r2SCAN gives orthorhombic YCo5Ga7 [Imm2] a mean Y Bader volume of 14.4 Å^3, a mean Co Bader volume of 12.9 Å^3 and a mean Ga Bader volume of 14.6 Å^3.